Calculated properties

* ZnIn4P4S (space group R3m, #160): HSE06 + SOC n_i at 900 K 4e+15 per cm³
* CdZnTeSe (space group R3m, #160): HSE06 + SOC n_i at 900 K 2.7e+15 per cm³